Computed values

otherwise hydrogen-covered (0001) face of 4H-SiC with bilayer steps, reaction NH3(g) → NH2* + H* (dissociative adsorption) at two neighbouring atoms of a step's edge (bare C and bare C), cell cross-section 2.62 nm² parallel to the surface; r2SCAN+rVV10; N-C distance at the transition state (a bond that the reaction forms) 1.52 Å; H-C distance at the transition state (a bond that the reaction forms) 1.65 Å; N-H distance at the transition state (a bond that the reaction breaks) 1.27 Å; lower bound on the transition state's imaginary frequency 1223 cm-1